First-principles data

Ti4Pd4Au3 (I4/mmm) / PET-OMat-S (machine-learned potential) / frequency of the lowest Γ-point optical mode (negative values denote imaginary frequencies): 44.76 1/cm